Calculated properties

According to r2SCAN+rVV10, the (010) CuO<sub>3</sub>Y surface in #57 (6.1 Å thick) has an electron affinity χ of 4.87 eV.